Computed values

## the reactant complex of the gas-phase reaction HN(CH3)2 + Si(NH2)(OSiH3)3 → NH3 + Si(OSiH3)3(N(CH3)2), singlet; second reactant: a molecular model of an amino group on oxide; surface modeled: silicon oxynitride
ωB97X-D3(BJ) results
Si-N bond distance (bond that forms during the reaction): 3.28 angstrom
Mayer bond order (MBO) of the Si–N bond created during the reaction: 0.00

## the first transition state in the aqueous cleavage of the Si-N bond of Si(NH2)F2-N(SiH3)2 (a cluster model of silicon nitride) by F⁻, 3 further explicit waters, etchant at 1 mol/L, associative path; at this point: Si-F forms
B3LYP-D4/C-PCM results
Si–N distance to the leaving group: 1.700 angstrom
unsigned wavenumber of the imaginary mode: 42 1/cm
incipient Si–F bond length: 3.180 angstrom
forming bond–leaving group bond angle: 79 degrees

## the second transition state in the aqueous cleavage of the Si-N bond of Si(NH2)2(OH)-NHSiH3 (a cluster model of silicon nitride) by H2F3⁻, 3 further explicit waters, etchant at 1 mol/L, associative path; at this point: 2 H transfers
B3LYP-D4/C-PCM results
Si–N distance to the leaving group: 1.732 angstrom
unsigned wavenumber of the imaginary mode: 430 1/cm

## second reaction intermediate for cleavage of the Si–N bond in Si(OH)₃-NH₂ (silicon nitride cluster model) by OH⁻ in aqueous solution, 3 further explicit waters, etchant at 1 mol/L, associative path; at this point: adduct
B3LYP-D4/C-PCM results
Si–N distance to the leaving group: 2.035 angstrom

## third intermediate in the aqueous cleavage of the Si-N bond of Si(NH2)3-N(SiH3)2 (a cluster model of silicon nitride) by H3PO4 with H3O⁺, 3 further explicit waters, etchant at 1 mol/L, its parts already together, associative path; at this point: adduct
B3LYP-D4/C-PCM results
Si–N distance to the leaving group: 1.794 angstrom

## first activated complex in the rupture of the Si–N linkage of Si(OH)₃-NHSi(OH)₃ (cluster representing silicon nitride) by H2O with the participation of H₃PO₄ in the aqueous phase, 3 further explicit waters, etchant at 1 mol/L, associative path; at this point: Si-O forms
B3LYP-D4/C-PCM results
Si–N distance to the leaving group: 1.887 angstrom
unsigned wavenumber of the imaginary mode: 136 1/cm
incipient Si–O bond length: 2.332 angstrom
forming bond–leaving group bond angle: 178 degrees

## the fifth intermediate in the aqueous cleavage of the Si-N bond of Si(NH2)3-N(SiH3)2 (a cluster model of silicon nitride) by water (helped by H3PO4), 3 further explicit waters, etchant at 1 mol/L, associative path; at this point: adduct
B3LYP-D4/C-PCM results
Si–N distance to the leaving group: 1.992 angstrom

## gas-phase proton-transfer reaction SiH₃N(CH₃)₂ + N₂H₄ → SiH₃NHNH₂ + HN(CH₃)₂
ωB97X-D3(BJ) results
newly formed Si–N bond distance in product 1: 1.72 angstrom
Mayer bond index for the Si-N bond formed in the first product: 1.12
Si Hirshfeld charge (first product): 0.34 e
new H–N bond length in the second product: 1.01 angstrom
MBO of the newly formed H–N bond in product 2: 0.98

## fifth transition state in the aqueous cleavage of the Si-N bond of Si(NH2)F2-N(SiH3)2 (a cluster model of silicon nitride) by OH⁻, 3 further explicit waters, etchant at 1 mol/L, associative path; at this point: Si-N breaks
B3LYP-D4/C-PCM results
Si–N distance to the leaving group: 2.490 angstrom
unsigned wavenumber of the imaginary mode: 104 1/cm

## gas-phase proton-transfer reaction SiH₃N(CH₃)₂ + HCl → SiH₃Cl + HN(CH₃)₂
ωB97X-D3(BJ) results
reacting Si-N bond length in reactant 1: 1.72 angstrom
Mayer's bond order for the reacting silicon-nitrogen bond in the first-listed reactant: 1.11
first reactant's Hirshfeld charge on silicon: 0.34 e
length of the reacting H–Cl bond in the second reactant: 1.28 angstrom
Mayer bond order in reactant 2 of the H–Cl bond involved in the reaction: 0.99

## the second intermediate in the aqueous cleavage of the Si-N bond of Si(NH2)2F-NH2 (a cluster model of silicon nitride) by OH⁻, 3 further explicit waters, etchant at 1 mol/L, associative path; at this point: adduct
B3LYP-D4/C-PCM results
Si–N distance to the leaving group: 1.728 angstrom
interatomic distance between Si and O in the new bond: 1.663 angstrom
angle between the newly formed bond and the leaving-group bond: 119 degrees

## product complex of the gas-phase reaction Si(CH3)3(NHSi(CH3)3) + Si(NH2)(OSiH3)3 → Si(CH3)3(NHSi(OSiH3)3) + Si(CH3)3(NH2), singlet; second reactant: a molecular model of an amino group on oxide; surface modeled: silicon oxynitride
ωB97X-D3(BJ) results
Si–N separation for the bond that undergoes scission in the reaction: 4.39 angstrom
Mayer bond order of the Si–N bond broken in the reaction: 0.00
H–N separation for the bond that undergoes scission in the reaction: 3.02 angstrom
Mayer bond order of the H–N bond broken in the reaction: 0.00
Si-N bond distance (bond that forms during the reaction): 1.74 angstrom
Mayer bond order (MBO) of the Si–N bond created during the reaction: 1.03

## first transition state in the aqueous cleavage of the Si-N bond of Si(OH)-NH at a corner of the cage Si4(NH)6, whose other corners bear H (a cluster model of silicon nitride) by OH⁻, 3 further explicit waters, etchant at 1 mol/L, associative path; at this point: Si-O forms and H transfer
B3LYP-D4/C-PCM results
Si–N distance to the leaving group: 1.761 angstrom
unsigned wavenumber of the imaginary mode: 196 1/cm
incipient Si–O bond length: 2.431 angstrom
forming bond–leaving group bond angle: 83 degrees

## intermediate 1 for Si-N scission in Si(NH₂)₂F-NH₂ (Si3N4 cluster model) by aqueous OH⁻, 3 further explicit waters, etchant at 1 mol/L, associative path; at this point: adduct
B3LYP-D4/C-PCM results
Si–N distance to the leaving group: 1.781 angstrom
interatomic distance between Si and O in the new bond: 1.793 angstrom
angle between the newly formed bond and the leaving-group bond: 92 degrees

## second intermediate in the aqueous cleavage of the Si-N bond of Si(SiH3)(NH2)2-NHSiH3 (a cluster model of silicon-rich nitride) by HF, 3 further explicit waters, etchant at 1 mol/L, associative path; at this point: adduct
B3LYP-D4/C-PCM results
Si–N distance to the leaving group: 1.717 angstrom
interatomic distance between Si and F in the new bond: 1.738 angstrom
angle between the newly formed bond and the leaving-group bond: 91 degrees

## the second intermediate in the aqueous cleavage of the Si-N bond of Si(NH2)3-N(CH3)SiH3 (a cluster model of SiCN) by HF, 3 further explicit waters, etchant at 1 mol/L, associative path; at this point: adduct
B3LYP-D4/C-PCM results
Si–N distance to the leaving group: 1.865 angstrom
interatomic distance between Si and F in the new bond: 1.718 angstrom
angle between the newly formed bond and the leaving-group bond: 90 degrees